Ca2ZnH3O3F3 (#8) / DFT-PBEsol / electron band mass: 0.55 mₑ
ZnSiSb2 (#33) / optB88-vdW / electron band mass: 0.06 mₑ
Ca2ZnO3 (Immm) / r2SCAN+rVV10 / electron band mass: 0.62 mₑ
CsBiSTe (#160) / DFT (LDA) / electron band mass: 0.15 mₑ
KClF6 (#148) / WC (remark: doubtful) / electron band mass: 3.11 mₑ
MgCd4S2Se3 (#44) / TM / electron band mass: 0.13 mₑ
B2NP (#122) / GFN1-xTB (tight binding) / electron band mass: 0.69 mₑ
Be2HgZnSe4 (Cm) / DFT-PBEsol / electron band mass: 0.12 mₑ
Al3PAs2 (#119) / SG4 (remark: doubtful) / electron band mass: 0.30 mₑ
NaRa2O6Cl (#225) / hybrid DFT (HSE06) / electron band mass: 0.47 mₑ
Na2TlSbSe4 (#121) / hybrid DFT (HSE06) (remark: doubtful) / electron band mass: 3.51 mₑ
Sr2ScSbO6 (#148) / hybrid DFT (HSE06) / electron band mass: 0.61 mₑ
Cd2Ge2P3Sb (#5) / r2SCAN+rVV10 / electron band mass: 0.08 mₑ
Mg4SbAs7 (#1) / DFT (r2SCAN) / electron band mass: 0.46 mₑ
GaPSe4 (P-42c) / PBEsol+D3(BJ) (remark: doubtful: it relaxed to a cell whose proportions differ from the given one's by over 8%) / electron band mass: 0.52 mₑ
LiCuGa2Se2S2 (C2) / DFT-PBEsol / electron band mass: 0.16 mₑ
ScY2AlN4 (#10) / hybrid DFT (HSE06) (remark: doubtful) / electron band mass: 0.27 mₑ
La2Ga2Te3Se (#6) / DFT (r2SCAN) / electron band mass: 0.59 mₑ
BaCaH2O2At2 (Cm) / DFT-PBEsol / electron band mass: 0.25 mₑ
Mg3HgS4 (#65) / DFT (r2SCAN) / electron band mass: 0.26 mₑ
La2SSeH2 (P-3m1) / DFT-PBEsol / electron band mass: 0.37 mₑ
Hg2Pb2TeSe3 (#42) / MGGAC / electron band mass: 0.26 mₑ
LiAgGa2S4 (#121) / AM05 / electron band mass: 0.24 mₑ
Li4CuPBrCl (Imm2) / DFT (r2SCAN) / electron band mass: 0.55 mₑ
LaHBrI (#186) / r2SCAN+D3(BJ) / electron band mass: 1.77 mₑ
CsRb2WO3F3 (R3) / DFT (LDA) / electron band mass: 2.92 mₑ
ZnMoN2 (#194) / AM05 (remark: doubtful: the gap is so narrow that the bands may be inverted) / electron band mass: 0.49 mₑ
In4Se5S (Pm) / LMBJ / electron band mass: 0.23 mₑ
Mg3HgTe4 (#6) / DFT (r2SCAN) / electron band mass: 0.17 mₑ
HfGeS4 (#88) / DFT (r2SCAN) / electron band mass: 0.26 mₑ
Cd2SrS3 (Immm) / r2SCAN+rVV10 / electron band mass: 0.17 mₑ
YInSTe (#160) / optPBE-vdW / electron band mass: 1.41 mₑ